compound	space group	theory	valence-band spin splitting Δv [meV]	linear-in-k valence-band spin-splitting parameter [eV Å]	spin splitting of the conduction band [meV]	CB spin-splitting coefficient α [eV Å]
In₂BiSe₄	P4/nnc, No. 126	r2SCAN with spin–orbit coupling	0.00	0.00	0.00	0.00